Computed values

compound  space group  system  lab value  functional  remark  result
PdFe6  C2/m  -  -  DFT (PBEsol)  -  heat of formation 0.05 eV atom⁻¹
LiNiSO4F  P-1  Li-site Mn (MnLi), substitution level 1/4  -  r²SCAN+rVV10  doubtful: the moment doesn't fit the electron count, so bands are partly filled on this k-mesh  computed largest gap near EF 2.387 eV; computed electronic gap between occupied and empty levels 0.000 eV
V3B2  P4/mbm  -  formation enthalpy -72.6 kcal/mol (298 K)  r2SCAN meta-GGA  -  heat of formation -0.80 eV atom⁻¹
ScGa2Al3N6  P3m1  neutral Ga antisite on the Al site (GaAl) (site 1 of 3), calculated in a cell of 36 atoms  -  DD-r²SCANH  -  computed largest gap near EF 4.635 eV; computed electronic gap between occupied and empty levels 4.635 eV
Mg3YLu3Co2  Pm  -  -  DFT (PBEsol)  -  heat of formation -0.15 eV atom⁻¹
BaRuO4  I41/a  -  -  DFT (PBEsol)  not the ground state  mean atomic volume 16.4 A^3/atom
B4PAs2Sb  Cm  (010) surface plane, film 5.1 angstroms in thickness  -  PET-MAD-S 1.6 (machine-learned potential)  -  E_surf 1.50 J m⁻²
Ti3Si5C8  P3m1  -  -  mBEEF  -  computed largest gap near EF 1.036 eV; computed electronic gap between occupied and empty levels 1.036 eV
MgAu2Ga  P63/mmc  (10-10) surface plane, film 7.6 angstroms in thickness  -  HSE06 hybrid DFT  doubtful  electronic DOS in a window of about ±0.2 eV centered on the Fermi energy 0.304 states/eV per atom
In2Ga4As5Sb  Pm  neutral As vacancy (VAs) (site 4 of 5), 48-site supercell, all Δμ = 0 relative to the elemental phases  -  r2SCAN meta-GGA  doubtful  E_form 2.92 eV
Na2InGaSe4  I-4  (100) surface plane, film 10.1 angstroms in thickness  -  HSE06 hybrid DFT  -  average distance from each atom to its closest neighbor 2.531 Å; film thickness (nucleus to nucleus) 10.19 Å; minimum interatomic distance 2.319 Å
Sc2Te3  P-1  neutral Te vacancy (VTe) (5-fold site), calculated in a cell of 30 atoms  -  HSE06 hybrid DFT  doubtful: the moment doesn't fit the electron count, so bands are partly filled on this k-mesh  computed largest gap near EF 0.712 eV; computed electronic gap between occupied and empty levels 0.000 eV; total spin magnetic moment of the cell 1 Bohr magnetons; max. atomic spin moment ms 0.128 Bohr magnetons
PtSn2Nb2S10  Cm  -  -  HSE06+D3(BJ)  -  computed band gap 0.39 eV
K3NiO2  P41212  -  -  r²SCAN+rVV10  -  computed largest gap near EF 0.833 eV; computed electronic gap between occupied and empty levels 0.833 eV
CuP2  P21/c  neutral P interstitial, 24-atom cell, Cu-rich  -  r2SCAN meta-GGA  doubtful: it includes the strain energy of another functional's geometry  E_form 3.59 eV
K2VBr6  C2/m  (001) surface plane, film 5.9 angstroms in thickness  -  r²SCAN+D3(BJ)-ATM  -  EA 5.64 eV
Ti2WCo  P4/mmm  neutral Co vacancy (VCo), calculated in a cell of 32 atoms  -  r²SCAN+rVV10  -  electronic DOS in a window of about ±0.4 eV centered on the Fermi energy 0.863 states/eV per atom; spin polarisation near the Fermi level 5.77 %; max. atomic spin moment ms 1.237 Bohr magnetons
Pd8AgZn2  -  (010) film, ~10 Å thick, indexed on the ordered crystal's axes, outermost Pd replaced by Ni  -  DFT (PBEsol)  -  electronic DOS in a window of about ±0.2 eV centered on the Fermi energy 0.982 states/eV per atom; spin polarisation near the Fermi level -35.35 %; max. atomic spin moment ms 0.643 Bohr magnetons
CaCu2Sb2O4Se2  C2/m  Sb-site Ge (GeSb), substitution level 1/8  -  rVV10  -  energy of substitution 0.57 eV
PbCd3SeTe3  Pmm2  neutral Pb vacancy, 32-atom cell, from the pure elements  -  r²SCAN+SOC  doubtful: it includes the strain energy of another functional's geometry  E_form 1.58 eV
GeAl2O4  Ama2  neutral O vacancy (VO) (site 3 of 3), 42-site supercell, all Δμ = 0 relative to the elemental phases  -  HSE06 hybrid DFT  -  E_form 6.11 eV
CsRbZn2P2  P-3m1  (11-20) surface plane, film 4.1 angstroms in thickness  -  HSE06 hybrid DFT  -  EA 1.22 eV
Co2Zn2Ga  P4/mbm  (100) surface, 8.8 Å film  -  HSE06 hybrid DFT  -  computed band gap 0.00 eV
HfNb3C2N2  Cm  neutral C-on-N antisite (next to 2 Hf and 4 Nb), 32-atom cell, from the pure elements  -  WC  doubtful: it includes the strain energy of another functional's geometry  E_form 2.09 eV
Zr3TaC2N2  R-3m  -  -  DFT (PBEsol)  -  mean atomic volume 11.8 A^3/atom
CaMgIn  P31m  neutral Ar interstitial defect (Ar_i), calculated in a cell of 27 atoms  -  HSEsol  -  electronic DOS in a window of about ±0.4 eV centered on the Fermi energy 0.403 states/eV per atom
Y2CuSe  P21/m  neutral Y vacancy (VY) (7-fold site), calculated in a cell of 32 atoms  -  DFT (PBEsol)  -  electronic DOS in a window of about ±0.4 eV centered on the Fermi energy 0.649 states/eV per atom
CV2  P-3m1  vanadium-site Bi (Bi_V), dopant: Bi, 8.33%  -  DFT (PBEsol)  -  electronic DOS in a window of about ±0.4 eV centered on the Fermi energy 0.579 states/eV per atom
SrPdSb  P63/mmc  Pd-site Ag (AgPd), substitution level 1/12  -  r2SCAN meta-GGA  -  cell length a 4.557 Å; cell parameter along the c axis 18.32 Å; average distance from the impurity site to the 3 nearest atoms 2.685 Å; relative change in volume per atom 0.666 %
La2PtAl  R3m  (11-20) surface, 13.6 Å film  -  DFT-LDA  -  computed band gap 0.00 eV
RhTeCl  C2/m  sheet, 2-layer slab  -  r²SCAN+D3(BJ)  -  cleavage energy Ecl 0.37 J m⁻²
Zr2TaRh  P4/mmm  W substituting for Ta, 1 in 8  -  PET-MAD-S 1.6 (machine-learned potential)  -  energy of substitution 0.03 eV